Computed values

Calculations on In2PdTi (Cmcm) with r2SCAN yield a free-carrier plasma frequency of 2.53 eV, an rms Fermi velocity ⟨v_F²⟩^(1/2) of 3.74 ×10⁵ m/s, an electrical resistivity times electron MFP of 30.8 ×10⁻¹⁶ Ω m², a minimum unscreened plasma frequency of 1.55 eV, a maximum Drude plasma frequency of 2.93 eV and a ρλ product along the best axis of 23.9 ×10⁻¹⁶ Ω m².

With r2SCAN, we obtain for B32 InNa a free-carrier plasma frequency of 2.96 eV, an rms Fermi velocity ⟨v_F²⟩^(1/2) of 7.25 ×10⁵ m/s and an electrical resistivity times electron MFP of 45.2 ×10⁻¹⁶ Ω m².

Calculations on PdCoY2Ge4 (Amm2) with r2SCAN yield a free-carrier plasma frequency of 4.35 eV, an rms Fermi velocity ⟨v_F²⟩^(1/2) of 5.90 ×10⁵ m/s, an electrical resistivity times electron MFP of 16.0 ×10⁻¹⁶ Ω m², a minimum unscreened plasma frequency of 2.77 eV, a maximum Drude plasma frequency of 5.02 eV and a ρλ product along the best axis of 12.0 ×10⁻¹⁶ Ω m².

With r2SCAN, we obtain for AlAgSc2 (P4/mmm) a free-carrier plasma frequency of 3.87 eV, an rms Fermi velocity ⟨v_F²⟩^(1/2) of 4.48 ×10⁵ m/s, an electrical resistivity times electron MFP of 15.4 ×10⁻¹⁶ Ω m², a minimum unscreened plasma frequency of 3.70 eV, a maximum Drude plasma frequency of 4.20 eV and a ρλ product along the best axis of 12.2 ×10⁻¹⁶ Ω m².

With r2SCAN, we obtain for Pt5Pd6Zr (Immm) a free-carrier plasma frequency of 3.49 eV, an rms Fermi velocity ⟨v_F²⟩^(1/2) of 2.55 ×10⁵ m/s, an electrical resistivity times electron MFP of 12.5 ×10⁻¹⁶ Ω m², a minimum unscreened plasma frequency of 3.06 eV, a maximum Drude plasma frequency of 4.02 eV and a ρλ product along the best axis of 9.78 ×10⁻¹⁶ Ω m².

With r2SCAN, we obtain for Ti12RhGa3 (P4/mmm) a free-carrier plasma frequency of 1.73 eV, an rms Fermi velocity ⟨v_F²⟩^(1/2) of 1.46 ×10⁵ m/s, an electrical resistivity times electron MFP of 26.3 ×10⁻¹⁶ Ω m², a minimum unscreened plasma frequency of 1.40 eV, a maximum Drude plasma frequency of 1.87 eV and a ρλ product along the best axis of 21.9 ×10⁻¹⁶ Ω m².

Calculations on Ni9Mn2Zr (P4/mmm) with r2SCAN yield a free-carrier plasma frequency of 3.67 eV, an rms Fermi velocity ⟨v_F²⟩^(1/2) of 3.39 ×10⁵ m/s, an electrical resistivity times electron MFP of 14.8 ×10⁻¹⁶ Ω m², a minimum unscreened plasma frequency of 2.94 eV, a maximum Drude plasma frequency of 3.98 eV and a ρλ product along the best axis of 12.7 ×10⁻¹⁶ Ω m².

Calculations on AuCu6Ni (P4/mmm) with r2SCAN yield a free-carrier plasma frequency of 6.07 eV, an rms Fermi velocity ⟨v_F²⟩^(1/2) of 7.99 ×10⁵ m/s, an electrical resistivity times electron MFP of 11.1 ×10⁻¹⁶ Ω m², a minimum unscreened plasma frequency of 5.98 eV, a maximum Drude plasma frequency of 6.11 eV and a ρλ product along the best axis of 11.0 ×10⁻¹⁶ Ω m².

With r2SCAN, we obtain for FeHf2Sb (P21/m) a free-carrier plasma frequency of 2.19 eV, an rms Fermi velocity ⟨v_F²⟩^(1/2) of 2.68 ×10⁵ m/s, an electrical resistivity times electron MFP of 30.1 ×10⁻¹⁶ Ω m², a minimum unscreened plasma frequency of 1.56 eV, a maximum Drude plasma frequency of 2.75 eV and a ρλ product along the best axis of 19.8 ×10⁻¹⁶ Ω m².

Calculations on GaZn3Ag2 (P-1) with r2SCAN yield a free-carrier plasma frequency of 6.97 eV, an rms Fermi velocity ⟨v_F²⟩^(1/2) of 11.8 ×10⁵ m/s, an electrical resistivity times electron MFP of 12.5 ×10⁻¹⁶ Ω m², a minimum unscreened plasma frequency of 6.63 eV, a maximum Drude plasma frequency of 7.19 eV and a ρλ product along the best axis of 12.1 ×10⁻¹⁶ Ω m².

With r2SCAN, we obtain for AuTi2ScN (P4/mmm) a free-carrier plasma frequency of 2.36 eV, an rms Fermi velocity ⟨v_F²⟩^(1/2) of 3.44 ×10⁵ m/s, an electrical resistivity times electron MFP of 32.7 ×10⁻¹⁶ Ω m², a minimum unscreened plasma frequency of 1.88 eV, a maximum Drude plasma frequency of 2.56 eV and a ρλ product along the best axis of 27.9 ×10⁻¹⁶ Ω m².

Calculations on BiGaIn14 (P4/mmm) with r2SCAN yield a free-carrier plasma frequency of 7.32 eV, an rms Fermi velocity ⟨v_F²⟩^(1/2) of 11.0 ×10⁵ m/s, an electrical resistivity times electron MFP of 10.8 ×10⁻¹⁶ Ω m², a minimum unscreened plasma frequency of 7.16 eV, a maximum Drude plasma frequency of 7.40 eV and a ρλ product along the best axis of 10.5 ×10⁻¹⁶ Ω m².